Computed values

## Al2GaN6ScY2 (C2, No. 5)
PBEsol results
remark: doubtful: the cell and its end members may not have kept one structure
energy of mixing from YScAlN3 and YGaAlN3 in the Imm2 structure: 9.511 meV/atom